Computed values

r2SCAN+U and HSE06 run on trimanganese tellurate (Mn3TeO6) (R-3) finished: static dielectric constant = 11.6